Calculated properties

(101) surface of α-cristobalite SiO2 with 4.9 single Si-OH groups per nm², HfCl4 adsorbed on a full inhibitor layer of (dimethylamino)trimethylsilane (bound by SiMe3(NMe2) + H* → SiC3H9* + C2H7N; 2.5 per nm²), less one molecule per cell,, 10 Pa gas pressure, 1.63 nm² cell by transition-state theory on HSE06-D3(BJ)//r2SCAN+rVV10 (remark: not checked against measurements; with estimated vibrations) => log10 of the equilibrium fractional coverage by the intact molecule, ignoring reactions (250 °C) -2.1